Calculated properties

Q: What does r2SCAN give for PbSnMgTe3 (space group Imm2)?
A: The formation energy is -0.6 eV/atom.

Task: estimate the r2SCAN result for AlB2-type ZrB2 ([0001] axis strained uniaxially by +2%).
Answer: density of states within about 0.2 eV of the Fermi level 0.099 states/eV per atom, energy relative to the unstrained cell 4.908 meV/atom and uniaxial stress, positive in tension 7.662 GPa

Task: estimate the r2SCAN result for TaRu5Al4 (space group P4/mmm).
Answer: lattice constant a 3.045 Å, lattice constant c 14.94 Å, density 9.520 g/cm³ and mean distance to the nearest neighbour 2.604 Å

Q: What does PBEsol+DMFT give for MgScTi4Co6 (space group I4/mmm) (at p = 10 GPa)?
A: The largest lasting moment of a d shell in the paramagnet is 0.297 μB, the largest instantaneous moment of a d shell is 1.617 μB and the mass enhancement of the quasiparticles is 1.399.

Task: estimate the r2SCAN result for Cd2GeO4 (space group I-42d).
Answer: shear modulus (Hill average) 16.88 GPa, Young's modulus (Hill average) 47.44 GPa, elastic constant C11 101.3 GPa, elastic constant C12 82.37 GPa and elastic constant C13 69.13 GPa

Q: What does r2SCAN give for Li2CdSiS2Se2 (space group Cc)?
A: The volume is 22 Å³/atom.

Q: What does MACE-MPA-0 (machine-learned potential) give for PdCo3 (space group P-6m2)?
A: The lowest optical phonon at the zone centre (negative if imaginary) is 93.28 cm⁻¹.

Q: What does PBEsol give for TiMoPbC (space group P63mc)?
A: The lowest optical phonon at the zone centre (negative if imaginary) is 49.13 cm⁻¹.

Task: estimate the PBEsol result for Mg3Pt3Zn2 (space group Immm) (+0.5% biaxial strain in the (001) plane).
Answer: volume 15 Å³/atom

Task: estimate the r2SCAN result for Sr2CoPd3Al4 (space group P-4m2) (using the Sr2CoPd3Ga4 cell parameters) (remark: doubtful: it relaxed to a cell whose proportions differ from the given one's by over 8%).
Answer: calculated band gap 0.0 eV

Q: What does TM give for HfPdMn (space group I4mm)?
A: The density of states within about 0.4 eV of the Fermi level is 0.597 states/eV per atom and the largest spin moment on one atom is 3.280 μB.

Q: What does HSEsol give for Zr2PdMn3Al2 (space group P3m1)?
A: The magnetic moment is 1.3 μB/atom.

Task: estimate the LDA result for Sr2In6Si (space group P-3m1).
Answer: density of states within about 0.2 eV of the Fermi level 0.418 states/eV per atom

Q: What does PBEsol give for ordered Rb1.5KLi0.5P (space group R-3m)?
A: The elastic constant C13 is 4.13 GPa, the elastic constant C33 is 37.26 GPa, the elastic constant C44 is 4.55 GPa, the Poisson's ratio (Hill average) is 0.288, the longitudinal speed of sound in a polycrystal is 3.168 km/s and the transverse speed of sound in a polycrystal is 1.728 km/s.

Q: What does HSE06 give for ordered Ga0.2Al0.8P (space group I-4m2)?
A: The formation energy is -0.7 eV/atom.

Task: estimate the PBEsol result for Mo2ZnO4 (space group Fd-3m) (+1.5% uniaxial strain along [110], other dimensions held).
Answer: calculated band gap 0.0 eV

Q: What does GW (G₀W₀@r²SCAN) give for Ca3V2O8 (space group C2/m) (-2.25% axial strain along [010] at fixed cross-section)?
A: The calculated smallest direct gap is 6.030 eV.
As measured, unstrained Ca3V2O8 (R3c) has an optical gap of 3.5 eV (fundamental absorption boundary, optical absorption).

Task: estimate the rev-vdW-DF2 result for ordered W0.5Mo0.5S0.5Se1.5 (space group P21/m) (at p = 1.5 GPa).
Answer: volume 19 Å³/atom

Task: estimate the HSE06 result for AgZnGaS3 (space group Cm) (+2% biaxial strain in the (001) plane).
Answer: longest distance from Zn to its first shell of neighbours 2.426 Å

Task: estimate the PBEsol+DMFT result for Mo2N (space group I41/amd).
Answer: largest lasting moment of a d shell in the paramagnet 0.116 μB, largest instantaneous moment of a d shell 1.733 μB and mass enhancement of the quasiparticles 1.143

Q: What does TPSS give for In4SnC2Se (space group P-6m2)?
A: The density of states within about 0.2 eV of the Fermi level is 0.243 states/eV per atom.

Task: estimate the BLYP result for PbSnZnSe3 (space group I4mm) (at p = 4 GPa) (remark: doubtful: the average over energy may be far from the value at the Fermi level itself, and can even change the other way).
Answer: density of states within about 0.2 eV of the Fermi level 0.131 states/eV per atom

Q: What does r2SCAN give for Ir4ZnGa3 (space group P4/mmm)?
A: The density of states within about 0.2 eV of the Fermi level is 0.152 states/eV per atom.

Q: What does HSE06 give for PbCdSSe (space group P2/m)?
A: The calculated band gap is 0.0 eV.